With PET-OMAD-S (machine-learned potential), we obtain for PtIn2 (space group Fm-3m) (-1.2% biaxial strain in the (111) plane) (remark: without LO-TO splitting) a highest Γ-point phonon frequency of 142 cm⁻¹. With HSE06, we obtain for ZrNbGe (space group I4/mmm) a near-Fermi-level density of states (DOS, window half-width ≈ 0.4 eV) of 0.419 states/eV per atom and an ω_max(Γ) of the simulation cell of 293.7 cm⁻¹. Calculations on Al1 In2 N4 Sc1 (space group No. 82) with CAM-B3LYP yield a calculated VBM–CBM gap of 5.74 eV. Calculations on Cu2 Ni1 P4 Pt1 Sr4 (space group No. 44) (under biaxial strain of +1% in the (001) plane) with HSE06 yield an energy relative to the unstrained structure of 1.881 meV per atom and an average in-plane normal stress (+ tensile, − compressive) of 1.452 GPa. With GGA-PBEsol, we obtain for B4 N1 P1 Sb2 (space group No. 160) a heat of formation of 0.44 eV per atom. With SevenNet-l3i5 (machine-learned potential), we obtain for Al2 As1 In3 Sb4 (space group No. 160) a polycrystalline shear modulus in the Voigt-Reuss-Hill approximation of 15.61 GPa, a Young's modulus (Voigt–Reuss–Hill average) of 41.76 GPa, a c11 of 65.96 GPa, a c12 of 32.54 GPa, a c13 of 29.12 GPa and a c33 of 72.62 GPa. With GGA-PBEsol, we obtain for Cd1 Mg1 Mo1 O6 Zn1 (space group No. 146) (remark: doubtful) a CBM effective mass of 1.38 m0. With GGA-PBEsol, we obtain for Mg1 Se5 Zn4 (space group No. 119) (constrained to the MgZn4S5 lattice) an average electronic part of the relative permittivity of 6.657, a long-wavelength index of refraction (isotropic average) of 2.580 and a linear birefringence (e-ray index minus o-ray index) of -0.027. Calculations on Bi2 S1 Se1 Te1 (space group No. 10) with HSE06 yield a calculated VBM–CBM gap of 0.69 eV. With GGA-PBEsol, we obtain for Co2 Sr1 Zr1 (space group No. 123) (constrained to the CaZrCo2 lattice) a near-Fermi-level density of states (DOS, window half-width ≈ 0.2 eV) of 0.689 states/eV per atom, a Fermi velocity averaged over the Fermi surface of 2.348 10⁵ m/s, an electron spin polarization in an energy window around EF of -0.03 % and a largest local spin magnetic moment μ_spin of 0.252 μ_B. With GGA-PBEsol, we obtain for Se1 Te3 Zn4 (space group No. 215) a volume of 26.5 Å3/atom. Calculations on D019 MoIr3 with r²SCAN yield a volumetric mass density of 19.41 g/cm³, an average nearest-neighbour interatomic distance of 2.707 Å, a cell parameter a of 5.503 Å, a c lattice constant of 4.387 Å and a mean distance between the iridium site and the 12 closest atoms of 2.730 Å. Experiment gives MoIr3 (P63/mmc) a = 5.487, c = 4.385 Å (MgCd3 type). Calculations on Be5 Hf1 (space group No. 191) with optPBE-vdW yield a bulk resistivity × MFP, c direction of 20.97 10⁻¹⁶ Ω m². With AM05, we obtain for Ge2 Sc1 (space group No. 63) (under biaxial strain of +1% in the (001) plane) a near-Fermi-level density of states (DOS, window half-width ≈ 0.2 eV) of 0.427 states/eV per atom. Calculations on Ge1 Pd1 Pt1 (space group No. 129) (constrained to the PdNiGe lattice) with GGA-PBEsol yield a near-Fermi-level density of states (DOS, window half-width ≈ 0.2 eV) of 0.137 states/eV per atom, an unscreened plasma energy averaged over polarisation directions of 3.726 eV, a Drude ħω_p (ab-plane component) of 3.990 eV, an ωp ∥ c of 3.131 eV, a direction-averaged ρλ of 25.20 10⁻¹⁶ Ω m² and an in-plane ρλ product of 20.74 10⁻¹⁶ Ω m². With GGA-PBEsol, we obtain for In3 P1 Sb2 (space group No. 156) a min. optical phonon freq. at Γ (imag. as negative) of 23.11 cm⁻¹.